Within DFT (LDA), In5NP4 in R3m (remark: doubtful: it includes the strain energy of another functional's geometry) is found to have an energy of formation of -0.10 eV/atom.